Computed values

We ran ωB97M-V/C-PCM//B3LYP-D4 on the wet-etch step in which aqueous OH⁻ cleaves Si(OH)3-F at the Si-F bond (4 additional explicit water molecules, 1 M etchant, associative mechanism) (remark: this method missed its lab check) and found that its complexation free energy at 25 °C (reactant complex minus separated reactants) is -25.9 kJ/mol, its Gibbs activation energy ΔG‡ of TS1 measured from the separate reactants (2 H transfers with formation of the Si-O bond, 25 °C) is 14.7 kJ/mol, its Gibbs energy of the addition intermediate at 25 °C measured from the isolated reactants is -25.3 kJ/mol, its ΔG‡(TS2) with respect to the separated reactants for Si–F bond scission at 25 °C is -5.8 kJ/mol and its ΔG(separated reactants → product complex) at 25 °C is -42.6 kJ/mol.